Ti4Co3Cu [Pmmm], +1.5% shear strain between [100] and [010] | EAM (force field) | elastic strain energy: 0.870 meV/atom | shearing stress: 1.298 GPa
Y2PtZn [Amm2] | r2SCAN meta-GGA | ΔE_f: -0.89 eV/atom
AgGaSe2O8 [C2/m] | HSE06 hybrid DFT (remark: doubtful) | hole effective mass (harmonic mean over directions): 3.677 m_0
As2 Co1 La1 Ni1 [I-4m2] | HSE06 hybrid DFT | DOS near E_F (about ±0.2 eV): 0.358 states/eV per atom | spin polarization around the Fermi energy: 0.80 % | largest single-site spin moment (m_max): 1.864 Bohr magnetons